m-ZrO2, complex of a Hf-on-Zr substitution and an Y-on-Zr substitution, charge +1, spin 1, about C1 symmetry, nucleus: Zr with 7 O at 2.09 to 2.18 Å, 2.18 Å from the atom with the most spin
functional: PBEsol on HSE06 geometries
remark: the isotropic part is numerically unsure by about 3 MHz; the isotropic part lacks core polarization
⁹¹Zr isotropic hyperfine coupling constant: 9.11 MHz

amorphous phase of InGaZnO4 (270 K/ps quench), random O atom, free of defects
functional: r2SCAN with half a core hole
remark: such values missed their lab check; a learned potential made the glass
1σ spread of the O K-edge absorption centroid over 64 sites: 0.31 eV
normalized first moment of the O K-edge XAS (528 to 548 eV, 1 eV broadening, aligned to the measured ZnO peak), averaged across the 3 sites with bonds to 2 Ga and 1 Zn: 539.02 eV
center of gravity of the O K-edge absorption from 528 to 548 eV (mean of the 4 sites coordinated to 3 Ga, 1 eV broadening, energy scale calibrated to the measured ZnO peak): 539.16 eV
normalized first moment of the O K-edge XAS (528 to 548 eV, 1 eV broadening, aligned to the measured ZnO peak), averaged across the 8 sites with bonds to 2 In and 1 Ga: 538.69 eV
3-site mean of the normalised first moment M1/M0 of the O K-edge XAS for absorbers bonded to 2 In, 1 Ga and 1 Zn (528–548 eV integration window, 1 eV broadening, calibrated against the measured ZnO peak): 538.62 eV
normalized first moment of the O K-edge XAS (528 to 548 eV, 1 eV broadening, aligned to the measured ZnO peak), averaged across the 3 sites with bonds to 2 In and 2 Zn: 538.53 eV

reaction SiIN(C(CH3)(NCH(CH3)2))(CH(CH3)2)* → SiN(C(CH3)(NCH(CH3)2))(CH(CH3)2)* + I* at the Ni/Si-terminated NiSi(010) surface, with lattice constants b < a < c
functional: harmonic transition-state theory on r2SCAN+rVV10//rev-vdW-DF2
remark: the same calculation in rev-vdW-DF2 missed its lab check on barriers
log₁₀ of the forward rate constant kf (s⁻¹) at 200 °C: 11.6
log₁₀ of the forward rate constant kf (s⁻¹) at 300 °C: 11.8
log₁₀ of the forward rate constant kf (s⁻¹) at 400 °C: 12.0

a-InZnO (In:Zn = 2:1), O atom (bonded to 3 In and 1 Zn; 2.87 Å from the defect) at interstitial H (charge +1; as a hydroxyl; nearest metals Zn at 2.4 Å, Zn at 2.5 Å, Zn at 2.5 Å, In at 2.8 Å and Zn at 2.9 Å)
functional: HSE06 on r2SCAN geometries
remark: such values missed their lab check; a learned potential made the glass
C_Q(¹⁷O): -1.98 MHz